Within MACE-MPA-0 (machine-learned potential), GaInAsBi (P3m1) is found to have a lowest optical phonon at the zone centre (negative if imaginary) of 35.82 cm⁻¹. A nanosheet of Sc6SSe4Te4 was studied in r2SCAN, where its ionization energy equals 5.76 eV. Within PET-OMAD-S (machine-learned potential), RbLaS2 (R-3m) (-2.4% (10-10) biaxial strain) is found to have an energy relative to the unstrained cell of 6.910 meV/atom and a mean in-plane stress, positive in tension of -1.620 GPa. Within PBEsol, TiSi2O6 (C222) is found to have a theoretical smallest direct gap of 4.264 eV. SrTl (Pm-3m) was studied in PBE+D3, where its density of states within about 0.2 eV of the Fermi level equals 0.575 states/eV per atom, its mean Fermi velocity equals 7.898 10⁵ m/s, its shear modulus (Hill average) equals 14.41 GPa, its Young's modulus (Hill average) equals 35.83 GPa, its elastic constant C11 equals 33.78 GPa and its elastic constant C12 equals 17.98 GPa. Within GLLB-SC, HfSiC2 (Cm) (under +1.2% shear between [001] and [010]) is found to have a theoretical band gap of 1.75 eV. Within rigid-ion Morse (force field), ZrGe2SiO8 (Cmm2) is found to have a volume of 10.0 Å³/atom. Within PET-MAD-S 1.6 (machine-learned potential), CaZn2PAs (P2/m) is found to have a formation energy of -0.50 eV/atom. Within LDA, TiMoN2 (P4/mmm) is found to have a density of 7.567 g/cm³, a mean distance to the nearest neighbour of 2.111 Å, a lattice constant a of 2.986 Å, a lattice constant c of 4.229 Å and a mean distance from the Mo site to its 6 nearest neighbours of 2.112 Å. ZnS (zinc(II) sulfide) (P3m1) (-2.4% (0001) biaxial strain) was studied in rSCAN, where its theoretical smallest direct gap equals 2.592 eV. In experiments on unstrained ZnS (zinc blende, F-43m), the band gap is 3.68 eV (direct, bulk). HfTi2MoO8 (Imm2) was studied in PBEsol, where its net magnetic moment equals 0.17 μB/atom. Within PBE, TiCoPtCu (Pmmm) (remark: doubtful) is found to have a density of states within about 0.2 eV of the Fermi level of 0.245 states/eV per atom. Within HSE06, ordered Sn0.8Ge0.2Se0.2Te0.8 (R3m) (at 1.5 GPa) (remark: doubtful: the step to a band edge, which was taken from another method's bands, may not hold here) is found to have a theoretical band gap of 0.43 eV. NbAl2 (Fm-3m) was studied in PBE, where its density equals 4.000 g/cm³, its mean distance to the nearest neighbour equals 2.705 Å, its lattice constant a equals 6.248 Å and its mean distance from the Nb site to its 8 nearest neighbours equals 2.705 Å. Within r2SCAN, Ti2N2O (Cmc21) (-3% (100) biaxial strain) is found to have a lattice constant a of 10.26 Å, a lattice constant b of 5.837 Å, a lattice constant c of 5.272 Å, a density of 2.940 g/cm³, a mean distance to the nearest neighbour of 1.849 Å and a shortest distance from N to its first shell of neighbours of 1.891 Å. Within PBE, CrNbO2S2 (Cmmm) is found to have a volume of 14.5 Å³/atom. Within PET-OMat-S (machine-learned potential), In2GaPSb2 (P3m1) (at the lattice parameters of In2GaAsSb2) is found to have a bulk modulus of 36 GPa. ordered Ga0.25Al0.75P0.75As0.25 (Cm) (-1% (001) biaxial strain) was studied in PET-MAD-S 1.6+D3(BJ) (machine-learned potential), where its energy relative to the unstrained cell equals 1.858 meV/atom and its mean in-plane stress, positive in tension equals -1.461 GPa. A nanosheet of C (carbon) (in-plane εxx = εyy = +1.5%) was studied in rVV10, where its energy relative to the unstrained cell equals 14.49 meV/atom and its mean in-plane stress, positive in tension equals 5.693 N/m. Ru2Cl3Br3 (Amm2) was studied in r2SCAN+rVV10, where its density of states within about 0.2 eV of the Fermi level equals 0.687 states/eV per atom. Fe3Co3Pt2 (Pmmm) was studied in PBEsol, where its lattice constant a equals 3.610 Å, its lattice constant b equals 3.645 Å, its lattice constant c equals 7.342 Å, its density equals 12.62 g/cm³ and its mean distance to the nearest neighbour equals 2.548 Å. Within PBEsol+D3(BJ), In2GaAlSe6 (R3) (remark: doubtful: it includes the strain energy of another functional's geometry) is found to have a formation energy of -0.52 eV/atom. Within PBEsol, NiAs-type beryllium selenide is found to have a bulk modulus of 95 GPa. When BeSe (F-43m) is measured, the bulk modulus is 92.2 GPa. cubic cesium lead tribromide (Pm-3m) (under biaxial strain of +1.5% in the (001) plane, other dimensions fixed) was studied in PBE, where its mean electron effective mass equals 0.24 m_e.